Simulation summary

MgWN2 in P63/mmc was studied in r²SCAN, where its bulk modulus equals 279 GPa.

Within r²SCAN, TaMnFeSi in F-43m is found to have a bulk modulus of 270 GPa.